| Compound | Case | Theory | Remark | Result |
|---|---|---|---|---|
| gaseous Ir(CO)(PH3) | name: carbonyl(phosphine)iridium | ωB97X-D3(BJ) | - | zero-point energy 0.974 eV; min. harmonic vib. freq. 5 cm-1; max. harmonic vib. freq. 2501 cm-1 |
| reaction Ta((CH3)3CNH)(NH)* → Ta((CH3)3CNH2)N* on N-terminated ε-TaN(10-11) | - | rev-vdW-DF2 | this method missed its lab check | activation energy from the adsorbed reactant 1.70 eV |